Computed values

Ca2PdAl in R3m
functional: r2SCAN+rVV10
N(EF): 0.59 per eV per atom
bare electronic specific heat coefficient γ: 5.60 mJ/(mol K²)

Ba6AgAu2P in R3
functional: r2SCAN meta-GGA
N(EF): 0.56 per eV per atom
bare electronic specific heat coefficient γ: 13.2 mJ/(mol K²)

SrCaZn in P4/nmm
functional: r2SCAN meta-GGA
N(EF): 0.59 per eV per atom
bare electronic specific heat coefficient γ: 4.14 mJ/(mol K²)

Li2CuNpSe4 in P2/m
functional: r2SCAN meta-GGA
N(EF): 0.32 per eV per atom
bare electronic specific heat coefficient γ: 5.92 mJ/(mol K²)
formation energy with SOC: -1.123 eV/atom
density of states at the Fermi energy including spin-orbit interaction: 0.32 per eV per atom

BaSr4Au2 in P21/m
functional: r2SCAN meta-GGA
N(EF): 0.69 per eV per atom
bare electronic specific heat coefficient γ: 11.41 mJ/(mol K²)

Ce2HfGeN5 in Cmc21
functional: r2SCAN meta-GGA
N(EF): 0.46 per eV per atom
bare electronic specific heat coefficient γ: 9.63 mJ/(mol K²)

BaCa2LaNi in P4/mmm
functional: r2SCAN meta-GGA
N(EF): 0.73 per eV per atom
bare electronic specific heat coefficient γ: 8.65 mJ/(mol K²)

Ca2Al in C2/m
functional: r2SCAN meta-GGA
N(EF): 0.59 per eV per atom
bare electronic specific heat coefficient γ: 4.17 mJ/(mol K²)

Ca6PdAg in I4/mmm
functional: r2SCAN meta-GGA
N(EF): 0.73 per eV per atom
bare electronic specific heat coefficient γ: 13.76 mJ/(mol K²)

Sr4S3 in R-3m
functional: r2SCAN+rVV10
N(EF): 0.18 per eV per atom
bare electronic specific heat coefficient γ: 3.01 mJ/(mol K²)

HfFeRhIn in F-43m
functional: r2SCAN meta-GGA
N(EF): 0.36 per eV per atom
bare electronic specific heat coefficient γ: 3.36 mJ/(mol K²)

Ca3La2Pt2 in C2/m
functional: r2SCAN meta-GGA
N(EF): 0.85 per eV per atom
bare electronic specific heat coefficient γ: 13.93 mJ/(mol K²)

NaTl2NpTe4 in P2/m
functional: r2SCAN+rVV10
N(EF): 0.39 per eV per atom

La3CoBi in Cmmm
functional: r2SCAN+rVV10
N(EF): 0.77 per eV per atom
bare electronic specific heat coefficient γ: 9.10 mJ/(mol K²)

Ba3Ir in Cmmm
functional: r2SCAN+rVV10
N(EF): 0.63 per eV per atom
bare electronic specific heat coefficient γ: 5.96 mJ/(mol K²)
density of states at the Fermi energy including spin-orbit interaction: 0.67 per eV per atom

BaYAu in P4/nmm
functional: r2SCAN meta-GGA
N(EF): 1.06 per eV per atom
bare electronic specific heat coefficient γ: 7.47 mJ/(mol K²)